First-principles data

DD-r²SCAN predicts that Ir_Si in beta-silicon nitride in P63/m (net spin 0 μB at charge -3 and 1 μB at charge -4) (remark: a lower electronic state was found; an unsure charge correction; such values missed their lab check) has a vertical optical emission energy, conduction band to defect, charge -3 before capture of 0.79 eV, a Franck-Condon photoionization energy for electron release from charge -4 of 3.25 eV, a vertical luminescence energy for valence-band hole capture, initial defect charge -4 of 3.70 eV and a vertical photoionisation energy for hole release from charge state -3 of 6.16 eV.
DFT (r2SCAN) gives a nearest-neighbor Cl_C–V_C pair in 4H-silicon carbide in P63mc (on the hexagonal site of C and the hexagonal site of C, net spin 1 μB at charge +2 and 0 μB at charge +1, in a metastable form at charge +2) (remark: such energies were too low in their lab check) a vertical optical emission energy, conduction band to defect, charge +2 before capture of 1.17 eV, a Franck-Condon photoionization energy for electron release from charge +1 of 2.13 eV, a vertical luminescence energy for valence-band hole capture, initial defect charge +1 of 0.48 eV and a vertical photoionisation energy for hole release from charge state +2 of 1.44 eV.
HISS gives Ir_i in monoclinic hafnium oxide (net spin 0 μB at charge +3 and 1 μB at charge +2) (remark: a lower electronic state was found; an unsure charge correction; the host also self-traps holes; such values missed their lab check) a vertical luminescence energy for valence-band hole capture, initial defect charge +2 of 0.36 eV and a vertical photoionisation energy for hole release from charge state +3 of 5.23 eV.
HISS predicts that As on N's site next to a vacancy of Ga in wurtzite GaN in P63mc (net spin 1 μB at charge -2 and 0 μB at charge -3) (remark: such values missed their lab check) has a vertical optical emission energy, conduction band to defect, charge -2 before capture of 0.19 eV, a Franck-Condon photoionization energy for electron release from charge -3 of 1.32 eV, a vertical luminescence energy for valence-band hole capture, initial defect charge -3 of 2.74 eV and a vertical photoionisation energy for hole release from charge state -2 of 3.87 eV.
DFT (r2SCAN) predicts that a nearest-neighbor Se_Si–O_i pair in silicon (net spin 0 μB at charge +2 and 1 μB at charge +1) (remark: such energies were too low in their lab check) has a vertical optical emission energy, conduction band to defect, charge +2 before capture of 0.47 eV, a Franck-Condon photoionization energy for electron release from charge +1 of 0.55 eV, a vertical luminescence energy for valence-band hole capture, initial defect charge +1 of 0.23 eV and a vertical photoionisation energy for hole release from charge state +2 of 0.31 eV.
HISS predicts that Hf_Al in alpha-alumina (net spin 0 μB at charge +1 and 1 μB at charge 0) (remark: such values missed their lab check) has a vertical optical emission energy, conduction band to defect, charge +1 before capture of 0.85 eV, a Franck-Condon photoionization energy for electron release from charge 0 of 3.16 eV, a vertical luminescence energy for valence-band hole capture, initial defect charge 0 of 6.28 eV and a vertical photoionisation energy for hole release from charge state +1 of 8.60 eV.